crystal & symmetry & system & theory & remark & result \\
\hline
ordered GeS$_{0.5}$Te$_{0.5}$ & R3m & +0.75% isotropic strain within the (0001) plane & MACE-MPA-0 (machine-learned potential) & without LO-TO splitting & top zone-centre optical mode 201 cm^-1 \\
NiAu2 & Cmmm & Amm2 order & r²SCAN & - & formation energy 0.1 eV per atom \\
LaB2C & R-3m & - & MACE-MPA-0 (machine-learned potential) & - & Voigt–Reuss–Hill shear modulus 81.64 GPa; isotropic Young's modulus in the Voigt–Reuss–Hill (VRH) scheme 207.3 GPa; single-crystal elastic constant C11 319.2 GPa; single-crystal elastic constant C12 87.84 GPa; single-crystal elastic constant C13 77.81 GPa; single-crystal elastic constant C33 238.6 GPa \\
PbHgTe2 & P4/mmm & - & r²SCAN & - & mean density of states in a window of roughly ±0.2 eV centred on E$_F$ 0.498 states/eV per atom \\